amorphous form of InGaZnO4, O atom (bonded to 3 In and 1 Zn; 3.33 Å from the defect) at interstitial H (charge -1; as a hydroxyl; nearest metals Zn at 2.5 Å, Ga at 2.7 Å, Zn at 2.7 Å, In at 2.8 Å and Zn at 2.8 Å); r²SCAN (remark: not checked against measurements; a learned potential made the glass; metals trap two of the electrons, and in HSE06 such forms are almost never as stable as charge +1; includes a lasting rearrangement of the glass; without the cell's charged background, about 0.2 eV higher per unit of positive charge; with the core hole its sign may differ); initial-state O 1s binding-energy shift (relative to its element's mean in the defect-free film) -0.12 eV; initial-state O 1s binding-energy shift (relative to the same atom without the defect) -0.01 eV